Calculated properties

## thermal ABC-type ALD of Mo<sub>5</sub>Si<sub>3</sub> (A = MoBr<sub>4</sub>, B = SiCl<sub>4</sub>, C = H<sub>2</sub>) on Si-terminated Mo<sub>5</sub>Si<sub>3</sub>(110), doses: 10 Pa for 2 s then 100 Pa for 10 s then 100 Pa for 10 s, with 5 s purges
a mean-field microkinetic model on r2SCAN+rVV10//rev-vdW-DF2 (worse than guessing on published processes) results
remark: this model missed its lab check; growth from the precursor alone may be false; some by-products' volatility is assumed; no growth of Mo5Si3, with solid MoBr2 favoured; that may be false, as this functional puts deposition too far uphill
net number of Mo atoms deposited per unit area per cycle at 100 °C: 0.00 atoms/nm²
net number of Si atoms deposited per unit area per cycle at 100 °C: 0.00 atoms/nm²

## Ti(CH<sub>2</sub>)Cl<sub>3</sub> + OH abstraction channel of the gas-phase O + Ti(CH<sub>3</sub>)Cl<sub>3</sub> reaction
transition-state theory with Eckart tunneling on r2SCAN-D4//ωB97X-D3(BJ) results
remark: not checked against measurements; a lower saddle may exist
log₁₀ of the rate coefficient in cm³ molecule⁻¹ s⁻¹ at 100 °C in the high-pressure limit: -9.7
log₁₀ of the rate coefficient in cm³ molecule⁻¹ s⁻¹ at 200 °C in the high-pressure limit: -10.0
log₁₀ of the rate coefficient in cm³ molecule⁻¹ s⁻¹ at 300 °C in the high-pressure limit: -10.2
log₁₀ of the rate coefficient in cm³ molecule⁻¹ s⁻¹ at 400 °C in the high-pressure limit: -10.4

## GaN(10-10), clean surface, band of the umbrella of CH3 bonded to N (mixed with the antisymmetric deformation of CH3 bonded to N; 7 modes per cell) at the reacting site after the step Hf(NMe2)4 → Hf(NMe2)3* + NMe2*, A<sub>cell</sub> = 1.0 nm²
rev-vdW-DF2 results
remark: not checked against measurements; the product may have lower forms
infrared intensity per cell for polarization perpendicular to the surface: 1.0 km/mol

## m-O<sub>2</sub>Zr, Ru-on-Zr substitution, charge -3, spin 1/2, about C1 symmetry, nucleus: Ru with 4 O at 1.98 to 2.13 Å and 2 Zr at 2.68 to 2.79 Å, part of the defect and with the most spin
DD-PBE0 on HSE06 geometries results
remark: transition-metal guests' couplings missed their lab check; this charge is never the stable one; the orbital term is left out, and may be large
¹⁰¹Ru isotropic hyperfine constant: 42.5 MHz
¹⁰¹Ru anisotropic hyperfine constant b (A∥ = a + 2b): 33.1 MHz

## amorphous InGaZnO_x (In/Ga/Zn molar ratio 4/1/1), O atom (neighbours Ga at 1.89 Å (which has 4 O), Ga at 1.89 Å (4 O), In at 2.27 Å (5 O), In at 2.28 Å (6 O); 2.49 Å from the defect) at an O vacancy (charge +2; the missing O was bonded to 3 In and 1 Ga; nearest metals Ga at 2.3 Å, In at 2.6 Å, In at 2.6 Å, In at 2.6 Å and Zn at 2.7 Å)
r2SCAN with half a core hole results
remark: such values missed their lab check; a learned potential made the glass
O K-edge XAS onset shift vs. the same atom in the defect-free structure: -0.56 eV
O K-edge NEXAFS centroid shift referenced to the same atom without the defect: -0.23 eV

## Si-doped InAlP<sub>2</sub> (P-4m2, 1.4×10²¹ cm⁻³, 12.5% of Al sites substituted), chemically ordered alloy, periodic neutral impurities, r2SCAN lattice of the undoped host, spin-orbit coupling neglected
LAK on r2SCAN geometries results
remark: the same calculation in HSE06 missed its lab check
free-carrier optical mass for light polarised along c (rigid-band host, equal electron concentration): 0.409 m_0
conductivity effective mass perpendicular to c (pristine host, rigid-band model, same electron density): 0.542 m_0

## Si dangling bond (backed by two C and one N) with added OH near the interface of nitrided SiO2 on 4H-SiC(11-20), 0.7 Å into the 4H-SiC from interface 1
r2SCAN meta-GGA results
remark: one site in one model; shallow levels aren't counted; a lower structure may be missing; its depth differs with its charge
lowest-energy charge state throughout the 4H-SiC gap: 0.00 e

## Ge(100)-p(2×2) (clean, buckled dimers), Cl atom (bonded to B; one of 2 alike) of intact adsorbed BCl3, adsorption density 0.78 nm⁻²
HSE06 ΔSCF on r2SCAN+rVV10 geometries results
remark: its lab check passed, but had no case like this; partly dissociated, with a bond stretched by over 18%; at best metastable, as a reacted form is lower
E<sub>B</sub>(Cl 2p3/2) (adsorbate-free surface E<sub>vac</sub> = 0, calibrated to one experimental line): 203.85 eV

## bare La<sub>2</sub>O<sub>3</sub>(0001) in its hexagonal phase, band of the symmetric N-C stretch of CH3 bonded to N (one mode per cell) at the reacting site after the step SiMe3(NMe2) → SiMe3* + NMe2*, A<sub>cell</sub> = 1.2 nm²
DFT (PBEsol) results
remark: not checked against measurements; the product may have lower forms
infrared intensity per cell for polarization perpendicular to the surface: 23 km/mol

## near-interface oxygen vacancy in the a-Al<sub>2</sub>O<sub>3</sub>/ZnO(11-20) stack, within a-Al<sub>2</sub>O<sub>3</sub>, 1.7 Å beyond interface 1, first shell of 3 Al
r2SCAN meta-GGA results
remark: one site in one model; shallow levels aren't counted; a nearby site is lower; a lower state of another sort isn't counted; a lower structure may be missing
stable charge state across the ZnO band gap: 2 e

## amorphous indium-gallium oxide (3:1 In:Ga), In atom (bonded to 4 O; 3.04 Å from the defect) at interstitial H (charge +1; as a hydroxyl; nearest metals In at 2.4 Å, In at 2.6 Å, Ga at 2.8 Å, In at 2.8 Å and In at 3.0 Å)
r2SCAN meta-GGA results
remark: not checked against measurements; a learned potential made the glass; includes a lasting rearrangement of the glass; without the cell's charged background, about 0.2 eV higher per unit of positive charge; with the core hole its sign may differ
initial-state ΔBE(In 1s) vs. the In mean in the defect-free film: 0.33 eV
initial-state chemical shift of the In 1s XPS binding energy from the same atom's defect-free value: 0.08 eV

## unsaturated bond on a Si atom bonded to three O atoms, close to the interface of SiO<sub>2</sub> on Si<sub>0.5</sub>Ge<sub>0.5</sub>(001) strained to match Si, 3.6 Å into the amorphous SiO2 from interface 2, total charge 0, reaction: Si• + NH3 → Si-NH2 + H
LC-ωPBE results
remark: one path at one site in one model; the bonds that change differ from those named; an end point may not be fully relaxed; more than one step, with one saddle converged; the products have a lower arrangement; not checked against measurements
reverse barrier: 0.38 eV

## rutile TiO2 with 1 Zn for Ti and 2 Sb for Ti in 16 formula units, lowest arrangement found, stress-free, space group P1, the ideal rutile cell's axes a ≤ b
DFT (PBEsol) results
remark: not checked against measurements; the rutile cell can't hold a distortion that may lower it
cell parameter a: 4.621 Å
lattice parameter b: 4.625 Å
c lattice parameter: 2.970 Å
cell volume per formula unit: 31.73 Å3
maximum lattice angle deviation from 90°: 0.2 degrees

## amorphous-phase As<sub>2</sub>Se<sub>3</sub>, reaction Se-Se + HCl → Se-Cl + H-Se of one molecule with one Se-Se bond, 2-bond average, typical sites
PBE0-D3(BJ) on r2SCAN+rVV10 geometries results
remark: the same calculation in r2SCAN+rVV10 missed its lab check on reaction energies; a learned potential made the glass; many such bonds gave no path; includes a settling of the glass itself; at some sites it includes a settling of the glass itself
energy change on reaction, starting from the free gas and the gas-free glass (negative when favoured): 0.54 eV

## I-adsorbed Ru(10-10) (θ = 6.5 I/nm², initially adsorbate-free surface), removal of one surface atom as RuI4(g), A = 0.92 nm² per surface cell
r2SCAN+rVV10 results
remark: not checked against measurements; an upper bound; its electronic state is in doubt; r2SCAN+rVV10's magnetism here may be an artefact
energy required for removal at the least strongly held site found, any ligands being taken from the surface: 10.93 eV

## clean (100) facet of the cubic polymorph of TaN (distorted structure), surface Ta atom (bonded to 5 N, and to Cl of the adsorbate; 0.5 Å below the adsorbate-free surface's top heavy atom; one of 3 alike) beside reacted PCl3 (split into P (on N and Ta) and 3 × Cl (on Ta)), adsorption density 0.65 nm⁻²
r2SCAN ΔSCF on r2SCAN+rVV10 geometries results
remark: its lab check passed, but had no case like this; the thin slab distorts; the surface is metastable, as it has a lower form; the slab is probably too thin, so it may be 0.4 eV off; other products may be lower
ΔE<sub>B</sub>(Ta 4f7/2) relative to the substrate line: 0.12 eV
Ta 4f7/2 core-level shift excluding final-state screening, relative to the same line of the substrate: 0.05 eV
screening component of the substrate-referenced tantalum 4f7/2 binding-energy shift: 0.07 eV

## Zr_Ga-substituted α-Ga<sub>2</sub>O<sub>3</sub> (R-3c) at an Zr fraction of 1.56% on the Ga site, 6.5×10²⁰ cm⁻³, regularly spaced neutral dopants, constrained to the pristine r2SCAN cell, no SO coupling
r2SCAN meta-GGA results
remark: the same calculation in HSE06 missed its lab check
electron optical mass (pristine host, rigid-band model, same carrier concentration): 0.374 m_0
bare plasma frequency ω<sub>p</sub> of the pristine host under rigid-band n-type doping to the same carrier density: 1.55 eV

## Zr at the [-111] Σ13 (431) symmetric tilt grain boundary in fcc Cu, 1 solute atom per 0.98 nm²
r2SCAN meta-GGA results
remark: not checked against measurements
surface segregation energy from a substitutional site in bulk Cu, solute left at its as-cleaved site (negative if bound): -0.51 eV

## rhombohedral AlLaO<sub>3</sub>, O vacancy defect, μ<sub>tot</sub>(q = +2) = 0 μB, μ<sub>tot</sub>(q = +1) = 1 μB
DD-r2SCAN + one-dimensional multiphonon theory with HSE06 coupling results
remark: other routes probably dominate; such values missed their lab check badly, and real capture can be far faster
σ<sub>n</sub>(T = 300 K) for direct multiphonon capture of an electron at a defect of charge +2: 7e-16 cm²

## gold solute at the Σ5 (210)[001] coincidence-site-lattice symmetric tilt boundary in bcc molybdenum, 1 solute atom per 0.89 nm²
DFT (PBEsol) results
remark: the same calculation in r2SCAN missed its lab check
min E<sub>seg</sub> vs. substitutional solute in bulk Mo (E<sub>seg</sub> < 0: segregation favored): -1.27 eV

## amorphous In-Ga-Zn oxide (In:Ga:Zn = 2:1:3), O atom (bonded to 2 In and 2 Zn at 1.93 to 2.22 Å), defect-free, quenched sample 3
HSE06 on r2SCAN geometries results
remark: such values missed their lab check; a learned potential made the glass
electric quadrupole coupling constant C_Q of the O-17 nucleus: 2.00 MHz

## adsorbate-free Si<sub>0.5</sub>Ge<sub>0.5</sub>(001)-(2×1) with its in-plane lattice constrained to that of Si (−2.0%), reaction AsH3(g) → AsH2* + H* (dissociative adsorption; AsH2 goes to the Si atom and H to the Ge atom) at the two atoms of one dimer (bare Si and bare Ge), lateral cell area of 2.36 nm²
transition-state theory on rev-vdW-DF2//r2SCAN+rVV10 results
remark: r2SCAN+rVV10 missed its lab check on barriers; one random arrangement of the alloy
log10(k/s⁻¹) from the adsorbed state at 800 °C: 9.5
log10(k/s⁻¹) from the adsorbed state at 1000 °C: 10.0

## bixbyite In<sub>2</sub>O<sub>3</sub>, H interstitial adjacent to a Mo-on-In substitution, In site type: 6 × O at mean 2.19 Å, spin polarization 1 μB at q = +3 and 2 μB at q = +2
DD-r2SCAN results
remark: a lower electronic state was found; the pair isn't bound at some charges; the host also self-traps holes; from an extrapolated curve; such barriers missed their lab check, and real ones can be far lower
height of the crossing point above the initial-state minimum in the configuration coordinate diagram, hole capture at q = +2: 0.39 eV

## single H adatom on clean InAs(110)
transition-state theory on HSE06//r2SCAN+rVV10 with r2SCAN+rVV10's prefactor results
remark: the same calculation in r2SCAN+rVV10 missed its lab check on barriers; the program warned about an electronic state
single-path hopping rate in the second most favourable direction at 25 °C: 7.6e-08 s⁻¹
single-path hopping rate in the second most favourable direction at 100 °C: 0.00094 s⁻¹
single-path hopping rate in the second most favourable direction at 250 °C: 46 s⁻¹
single-path hopping rate in the second most favourable direction at 400 °C: 19000 s⁻¹